Calculated properties

| Formula | Symmetry | System | Theory | Remark | Result |
|---|---|---|---|---|---|
| Ru4CoAl5 | P4/mmm | - | N12 | - | density of states within about 0.2 eV of the Fermi level 0.740 states/eV per atom |
| Ti₄In₃ | - | film, in (0001) orientation,, ~12 Å thick ({0001} of the parent hexagonal lattice), outermost In replaced by Ga | GGA-PBEsol | - | work function 4.1 eV |
| TaPt₂Se₅Te | Cm, No. 8 | substitutional S on the Te site, site fraction 1/6 | r2SCAN+D3(BJ) | doubtful: the cells may differ in a second way, such as a distortion that only some of them made, so their differences needn't come from the stated change | substitution energy -1.1 eV |
| Ti₃Cu | P4/mmm, No. 123 | - | PET-OMat-S (machine-learned potential) | - | formation energy -0.1 eV/atom |
| YPd6Al | P4/mmm | neutral Y-on-Pd antisite (next to 8 Pd and 4 Y), 32-atom cell, from the pure elements | GGA-PBEsol | - | formation energy 0.7 eV |
| β-BiF₃ | - | (100) slab, 13.0 Å thick layer | vdW-DF3-opt1 | - | electron affinity 3.2 eV |
| GeS₂O₈ | C2/m, No. 12 | substitutional Cl on the O site (site 3 of 3), site fraction 1/24 | rVV10 | - | substitution energy 2.1 eV |
| MnP-type PtSi | - | substitutional Zr on the Pt site, site fraction 1/16 | r²SCAN | - | lattice constant a 5.627 Å; lattice constant b 3.596 Å; lattice constant c 6.047 Å; mean distance from the doped site to its 10 nearest neighbours 2.767 Å; change in volume per atom 1.469 % |
| Ge6AsNO8F6 | R3 | - | HSEsol | - | onset of strong absorption (10 per μm) 3.602 eV; reflectance at 589 nm 10.19 %; refractive index at 589 nm 1.938; extinction coefficient at 589 nm 0.000; refractive index at 193 nm 2.415; extinction coefficient at 193 nm 1.262 |
| GaAlN₂ | R3m, No. 160 | - | DFT-LDA | - | theoretical widest gap near the Fermi level 2.733 eV; theoretical gap between filled and empty levels 2.733 eV |
| KAg₂PSe₄ | I-42m, No. 121 | (100) slab, 6.8 Å thick layer | MS0 | doubtful: it includes the strain energy of another functional's geometry | surface energy 0.1 J/m2 |
| TiAuCuIn | F-43m, No. 216 | (110) slab, 9.0 Å thick layer | GGA-PBEsol | - | surface energy 1.3 J/m2 |
| Sb4Se3Te3 | Immm | (001) surface, 10.8 Å film | r²SCAN | doubtful | work function 4.4 eV |
| polar orthorhombic HfO₂ | Pca2₁, No. 29 | substitutional Y on the Hf site, 6.25% Y doping | r2SCAN+D3(BJ) | - | net spin moment of the cell 0.998 μB; largest spin moment on one atom 0.102 μB |
| Zr2TiRe8Al | P3m1 | - | MACE-MPA-0 (machine-learned potential) | - | elastic Debye temperature 302.3 K |
| Rb2GeF6 | P63mc | neutral F vacancy (5-fold site), 36-atom cell, from the pure elements | HSE | doubtful: it includes the strain energy of another functional's geometry | formation energy 5.2 eV |